Computed values

DFT-r2SCAN gives YAg6In6 (Immm) a formation energy of -0.20 eV atom⁻¹.
r²SCAN with spin–orbit coupling gives K2P3 (Fmmm) a r2SCAN band gap with spin-orbit coupling of 0.91 eV.
r²SCAN+rVV10 predicts that C18H33N3O5 (P1) has an energy offset between the first and second valence bands of 0.25 eV.
r²SCAN+rVV10 predicts that Cs2LaYSe4 (P-3m1) has an electron effective mass for density of states calculations of 1.3 m_0, an electron effective density of states (Nc) at 300 K of 3.8e+19 per cm³, an energy separation between the two lowest conduction bands of 0.26 eV, a mh* of 1.2 m_0, a mdh* of 2.6 m_0 and an effective valence band density of states (300 K) of 1.1e+20 per cm³.
DFT-r2SCAN predicts that HfIr2Pd (P4/mmm) has a Re εr at 633 nm wavelength of 3.4 and an imaginary permittivity ε″ at 633 nm of 18.
r²SCAN+rVV10 gives LiGaI3 (P21/m) an effective mass of holes in a direction inclined at 12° to [10−1] of 1.6 m_0, an effective mass of holes in a direction inclined at 21° to [101] of 3.5 m_0 and a b-axis hole effective mass of 4.5 m_0.
DFT-r2SCAN gives MgPd4Zn (C2/m) a Re εr at 633 nm wavelength of -7.3 and an imaginary permittivity ε″ at 633 nm of 14.
DFT-r2SCAN gives NiPt3Cu12 (P4/mmm) a Ni 3d PDOS at EF (states/eV/Ni atom) of 0.79, a Pt 5d PDOS at EF (states/eV/Pt atom) of 0.28 and a Cu 3d PDOS at EF (states/eV/Cu atom) of 0.20.
DFT-r2SCAN gives AlMo4Te4Se4 (F-43m) a magnitude of the Mo spin magnetic moment with spin-orbit coupling of 0.19 μ_B and a net spin magnetic moment including spin–orbit interaction of 0.99 μB per formula unit.
DFT-r2SCAN gives ordered TlCd0.5Zn0.5F3 (P4/mmm) an electron occupation of the 6s subshell per thallium atom of 1.9, a barycentre of the filled part of the Tl 6s band referenced to the valence band edge Ev of -1.94 eV, an electron occupation of the 6p subshell per thallium atom of 0.5, a barycentre of the filled part of the Tl 6p band referenced to the valence band edge Ev of -2.92 eV, an electron occupation of the 4d subshell per cadmium atom of 9.9 and a barycentre of the filled part of the Cd 4d band referenced to the valence band edge Ev of -5.46 eV.
DFT-r2SCAN gives Mg2MnN2 (C2/m) a formation energy of -0.75 eV atom⁻¹.
DFT-r2SCAN predicts that YAu4Ga2Al (R-3m) has an absorptive part of the interband relative permittivity at 3 eV of 14 and an absorptive part of the interband relative permittivity at 5 eV of 5.2.